Computed values

Within ωB97M-V/SMD//B3LYP-D4 with no outer waters and a literature proton hydration energy, the aqueous equilibrium [Al(C6H5O2)(H2O)4]²⁺ ⇌ [Al(C6H4O2)(H2O)4]⁺ + H⁺ (ligand, in any protonation state: catecholate) (remark: this method missed its lab check; the method's mean absolute error on like measurements is 4.1 log units) is found to have a pKa value at 25 °C of -4.3 and a standard reaction free energy ΔG° at 25 °C of -24.4 kJ/mol.